{"formula": "loss of PH3⁺ from gaseous W(CO)5(PH3)⁺ to leave neutral W(CO)5", "xc": "ωB97M-V//ωB97X-D3(BJ)", "remark": "not checked against measurements; far from the other functionals", "reaction energy for dissociation at 0 K [eV]": 3.96}
{"formula": "O⁻ formation from gas-phase CrOF3⁻ by neutral loss of CrF3", "xc": "ωB97M-V//ωB97X-D3(BJ)", "remark": "not checked against measurements; unsure, as CCSD(T) disagrees; the double hybrid and the other functionals disagree", "reaction energy for dissociation at 0 K [eV]": 6.01}
{"formula": "the gas-phase dissociation C5F12⁺ → CF3CFCF2CF2CF3⁺ (rearranged) + F", "case": "parent molecule: perfluoropentane", "xc": "ωB97M-V//ωB97X-D3(BJ)", "remark": "not checked against measurements", "reaction energy for dissociation at 0 K [eV]": 2.26}
{"formula": "gas-phase dissociation ZnH(OSiMe3)⁻ → ZnH + OSiMe3⁻", "xc": "ωB97M-V//ωB97X-D3(BJ)", "remark": "not checked against measurements", "reaction energy for dissociation at 0 K [eV]": 1.69}
{"formula": "the gas-phase dissociation AsH2(iPr)⁺ → AsH2 + iPr⁺", "xc": "ωB97M-V//ωB97X-D3(BJ)", "remark": "not checked against measurements", "reaction energy for dissociation at 0 K [eV]": 1.03}
{"formula": "gas-phase fragmentation [Re(OH)2]⁺ → [Re(OH)]⁺ + OH", "xc": "ωB97M-V//ωB97X-D3(BJ)", "remark": "not checked against measurements; includes a large, rough spin-orbit shift; a ground state's spin is unsure", "reaction energy for dissociation at 0 K [eV]": 4.86}
{"formula": "gas-phase dissociation W(iPr)Cl5⁻ → W(iPr)Cl4⁻ + Cl", "xc": "ωB97M-V//ωB97X-D3(BJ)", "remark": "not checked against measurements; far from the other functionals", "reaction energy for dissociation at 0 K [eV]": 2.60}
{"formula": "gas-phase reaction PCl2(NCO)⁻ → PCl(NCO)⁻ + Cl", "xc": "ωB97M-V//ωB97X-D3(BJ)", "remark": "not checked against measurements", "reaction energy for dissociation at 0 K [eV]": 3.04}
{"formula": "gas-phase reaction SiHFCl⁻ → SiFCl⁻ + H", "xc": "ωB97M-V//ωB97X-D3(BJ)", "remark": "not checked against measurements", "reaction energy for dissociation at 0 K [eV]": 3.20}
{"formula": "RuBr⁺ → Br⁺ + Ru (gas phase)", "xc": "ωB97M-V//ωB97X-D3(BJ)", "remark": "not checked against measurements; includes a large, rough spin-orbit shift; an atom's spin-orbit lowering may be too small", "reaction energy for dissociation at 0 K [eV]": 6.87}
{"formula": "reaction WH2Cl2⁺(g) → WHCl2⁺(g) + H(g)", "xc": "ωB97M-V//ωB97X-D3(BJ)", "remark": "not checked against measurements", "reaction energy for dissociation at 0 K [eV]": 2.85}
{"formula": "H⁻ formation from gas-phase SiH(OH)⁻ by neutral loss of Si(OH)", "xc": "ωB97M-V//ωB97X-D3(BJ)", "remark": "not checked against measurements", "reaction energy for dissociation at 0 K [eV]": 2.63}
{"formula": "loss of OH⁺ from gaseous Ti(OH)4⁺ to leave neutral Ti(OH)3", "xc": "ωB97M-V//ωB97X-D3(BJ)", "remark": "not checked against measurements", "reaction energy for dissociation at 0 K [eV]": 6.96}
{"formula": "gas-phase reaction SbO2F⁻ → SbO2⁻ + F", "xc": "ωB97M-V//ωB97X-D3(BJ)", "remark": "not checked against measurements", "reaction energy for dissociation at 0 K [eV]": 3.59}
{"formula": "gas-phase dissociation SiF3(OMe)⁺ → SiF3⁺ + OCH3", "xc": "ωB97M-V//ωB97X-D3(BJ)", "remark": "not checked against measurements", "reaction energy for dissociation at 0 K [eV]": 3.25}
{"formula": "gas-phase dissociation ZrF2(NMe2)2⁻ → ZrF2(NMe2)⁻ + NMe2", "xc": "ωB97M-V//ωB97X-D3(BJ)", "remark": "not checked against measurements; the ion is at best metastable; a dipole-bound anion wouldn't show in this basis", "reaction energy for dissociation at 0 K [eV]": 3.15}
{"formula": "the gas-phase dissociation ZrF4(SMe2)⁻ (in loosely held pieces) → ZrF3(SMe2) + F⁻", "xc": "ωB97M-V//ωB97X-D3(BJ)", "remark": "not checked against measurements", "reaction energy for dissociation at 0 K [eV]": 4.01}
{"formula": "reaction GaHI2⁺(g) → GaI2⁺(g) + H(g)", "xc": "ωB97M-V//ωB97X-D3(BJ)", "remark": "not checked against measurements", "reaction energy for dissociation at 0 K [eV]": 1.19}
{"formula": "gas-phase dissociation SiBr(NMe2)2⁺ → SiBr(NMe2)⁺ + NMe2", "xc": "ωB97M-V//ωB97X-D3(BJ)", "remark": "not checked against measurements", "reaction energy for dissociation at 0 K [eV]": 4.66}
{"formula": "the gas-phase dissociation Mo(EtCp)2⁺ → Mo(EtCp) + EtCp⁺", "xc": "ωB97M-V//ωB97X-D3(BJ)", "remark": "not checked against measurements; a ground state's spin is unsure", "reaction energy for dissociation at 0 K [eV]": 7.83}
{"formula": "gas-phase dissociation MgCpBr⁻ → MgCp⁻ + Br", "xc": "ωB97M-V//ωB97X-D3(BJ)", "remark": "not checked against measurements", "reaction energy for dissociation at 0 K [eV]": 3.54}
{"formula": "gas-phase dissociation TeH(NEtMe)⁺ → Te(NEtMe)⁺ + H", "xc": "ωB97M-V//ωB97X-D3(BJ)", "remark": "not checked against measurements; a ground state's spin is unsure; spin-contaminated; the ion is at best metastable", "reaction energy for dissociation at 0 K [eV]": 2.51}
{"formula": "WS⁺ → S⁺ + W (gas phase)", "xc": "ωB97M-V//ωB97X-D3(BJ)", "remark": "not checked against measurements; includes a large, rough spin-orbit shift; a ground state's spin is unsure", "reaction energy for dissociation at 0 K [eV]": 7.84}
{"formula": "the gas-phase dissociation RuOF3⁺ → RuF3 + O⁺", "xc": "ωB97M-V//ωB97X-D3(BJ)", "remark": "not checked against measurements", "reaction energy for dissociation at 0 K [eV]": 6.36}